DFT results

| Crystal | Symmetry | Case | Method | Remark | Result | experiment |
|---|---|---|---|---|---|---|
| MnCoPdNi | Pmm2 | (110) surface, 4.2 Å film | DFT-PBEsol | - | magnetic moment per atom 1.65 μ_B/atom | - |
| (100)-oriented Cd2ZnS3 surface | C2 | 18.0 Å film | revPBE | - | electron affinity χ 4.24 eV | - |
| nickel hexathiohypodiphosphate | C2/m | isolated sheet, 1 layer | PBE+D3(BJ) | not the ground state | maximum local spin moment 1.240 μB | - |
| AuAg | R-3m | neutral Ag on the Au site, 32-atom cell | DFT-PBE | - | mean outward NN displacement Δr around the defect -0.004 Å; largest displacement magnitude among host-lattice atoms 0.009 Å | - |
| LaSi2NbO8 | I-4m2 | substitutional In on the Si site (site 2 of 2), 1 in 6 | PET-OMat-S (machine-learned potential) | - | substitution energy 6.42 eV | - |
| C14 TaCo2 | P63/mmc | - | DFT-PBEsol | - | unit cell dimension a 4.694 Å; unit cell dimension c 7.659 Å | a = 4.797, c = 7.827 Å (α, MgZn2 type, X-ray diffraction) |
| PbSnI6 | R3 | isolated sheet, 1 layer | DFT (LDA) | - | electron affinity χ 5.57 eV | - |
| (100)-oriented hafnium titanate surface | P-421m | 9.3 Å film | DFT-PBE | - | computed E_g 3.01 eV | HfTiO4 (orthorhombic, Pbcn): optical gap 3.42 eV (film, annealed, indirect allowed transition, XPS Hf:Ti 0.38:0.62, optical absorption) |
| Ga4AlP2As3 | R3m | - | DFT-PBEsol | - | unit cell dimension a 3.943 Å; unit cell dimension c 48.29 Å; density ρ 4.542 g/cc; average nearest-neighbor distance 2.395 Å; min. internuclear distance 2.356 Å | - |
| Sn2SSe | P21/m | - | DFT (LDA) | - | average volume per atom 24.3 Å^3/atom | - |
| FeAlO2Cl2 | Pmm2 | - | rev-vdW-DF2 | not the ground state | formation enthalpy -1.81 eV/atom | - |
| Mg2SSe | I-4m2 | substitutional P on the S site, 1 in 8 | DFT-PBE | - | maximum local spin moment 0.279 μB | - |
| Ti2TaNbSi8 | Pm | - | DFT-r2SCAN | - | average volume per atom 14.5 Å^3/atom | - |
| WSe2 | - | Nb substituting for W in a sheet, 11.1% Nb | DFT (LDA) | - | separation of the outermost nuclei along the surface normal 3.363 Å; average distance from the dopant site to its 6 nearest neighbors 2.548 Å; areal strain based on area per atom 0.740 % | - |
| (11-20)-oriented RuCoNiGe6 surface | P3m1 | 4.1 Å film | DFT-PBE | - | work function 4.46 eV | - |
| CuRh2Se4 | Fd-3m | substitutional As on the Se site, 12.5% As | DFT-PBE | - | electronic density of states near the Fermi level (within about 0.4 eV) 0.438 states/eV per atom | - |